First-principles data

TiN [Fm-3m], vacancy-mediated Mo diffusion, on Ti's site, paired with a vacancy of Ti, rich limits set by the pure elements or spontaneous vacancies, ignoring other compounds | RPBE on r²SCAN geometries (remark: the same calculation in r2SCAN missed its lab check; diffusion in real samples may be far faster) | diffusion activation energy at the equilibrium vacancy concentration under Ti-rich conditions 5.56 eV | diffusion activation energy at the equilibrium vacancy concentration under N-rich conditions 3.79 eV
Al3Sc [Pm-3m], vacancy-mediated Li diffusion, on Al's site, paired with a vacancy of Al, rich limits set by the pure elements or spontaneous vacancies, ignoring other compounds | optB86b-vdW on r²SCAN geometries (remark: the same calculation in r2SCAN missed its lab check; diffusion in real samples may be far faster) | diffusion activation energy at the equilibrium vacancy concentration under Al-rich conditions 2.54 eV | diffusion activation energy at the equilibrium vacancy concentration under Sc-rich conditions 1.90 eV